Simulation summary

Within DFT (PBEsol), the Au-Al compound Au2Al [P21/m] (remark: without LO-TO splitting) is found to have a top optical phonon of 294 cm⁻¹.